compound & case & method & remark & result \\
\hline
6-atom aluminum cluster adsorbed on the α-cristobalite SiO2(101) surface bearing 2.4 trimethylsiloxy and 2.4 OH groups per nm² & lowest-energy geometry found, no chemical reaction with the support & rev-vdW-DF2 & the same calculation in r2SCAN+rVV10 missed its lab check; may include a change of the surface itself; an atom lies within the surface; rests on an intact structure that is metastable against reacting with the surface & formation energy per atom relative to the bulk metal 1.37 eV; cohesive energy per atom of the adsorbed cluster, including its bonding to the surface, vs. free atoms (positive = bound) 1.97 eV; fragmentation energy, N → 4 + 2 atoms, both fragments adsorbed 2.88 eV; fragmentation energy, N → 3 + 3 atoms, both fragments adsorbed 3.04 eV \\
5-atom Nb nanocluster on a bare rutile TiO2(110) support & lowest-energy geometry found, no chemical reaction with the support & PBEsol & the same calculation in r2SCAN+rVV10 missed its lab check; rests on an intact structure that is metastable against reacting with the surface; depends on the slab's thickness & formation energy per atom relative to the bulk metal 1.27 eV; fragmentation energy, N → 3 + 2 atoms, both fragments adsorbed 2.29 eV \\
Pd_6 cluster on the clean wurtzite ZnO(10-10) surface & lowest-energy geometry found, no chemical reaction with the support & r²SCAN+rVV10 & this method missed its lab check; this method wrongly makes the bulk metal magnetic & formation energy per atom relative to the bulk metal 1.28 eV \\
m-ZrO2(-111)-supported Rh_4 cluster (bare support) & lowest-energy geometry found, no chemical reaction with the support & r²SCAN+rVV10 & this method missed its lab check & formation energy per atom relative to the bulk metal 2.07 eV; cohesive energy per atom of the adsorbed cluster, including its bonding to the surface, vs. free atoms (positive = bound) 3.72 eV; fragmentation energy, N → 2 + 2 atoms, both fragments adsorbed 1.42 eV \\
cluster of 5 Fe atoms on freestanding single-layer MoS2 with one S vacancy per 16 top-layer S sites & lowest-energy geometry found, no chemical reaction with the support & rev-vdW-DF2 & the same calculation in r2SCAN+rVV10 missed its lab check & formation energy per atom relative to the bulk metal 1.44 eV; cohesive energy per atom of the adsorbed cluster, including its bonding to the surface, vs. free atoms (positive = bound) 3.60 eV \\
Co_2 cluster on Si(100)-(2×1) with Cl on both dimer atoms, one apiece & most stable structure found, including reactions with the surface & r²SCAN+rVV10 & this method missed its lab check; an atom lies within the surface; the lowest form lies wholly beneath the top layer; it reacts with the surface, and a lower structure may well be missing; the reference is hcp Co, though this method puts fcc lower & formation energy per atom relative to the bulk metal 1.11 eV \\
a 3-atom Pd cluster on bare InP(110) & lowest form found, including any reaction with the surface & PBEsol & the same calculation in r2SCAN+rVV10 missed its lab check; it reacts with the surface, and a lower structure may well be missing & formation energy per atom relative to the bulk metal 0.03 eV; cohesive energy per atom of the adsorbed cluster, including its bonding to the surface, vs. free atoms (positive = bound) 4.41 eV \\
a 6-atom Re cluster on monolayer MoTe2 & lowest form found, unreacted with the surface & PBEsol & the same calculation in r2SCAN+rVV10 missed its lab check; rests on an intact structure that is metastable against reacting with the surface & formation energy per atom relative to the bulk metal 3.14 eV; cohesive energy per atom of the adsorbed cluster, including its bonding to the surface, vs. free atoms (positive = bound) 5.65 eV; fragmentation energy, N → 4 + 2 atoms, both fragments adsorbed 6.58 eV; fragmentation energy, N → 3 + 3 atoms, both fragments adsorbed 7.18 eV \\
Pd_2/NiAl(110) (clean surface) & lowest-energy geometry found, no chemical reaction with the support & r²SCAN+rVV10 & this method missed its lab check; this method wrongly makes the bulk metal magnetic & formation energy per atom relative to the bulk metal 0.17 eV \\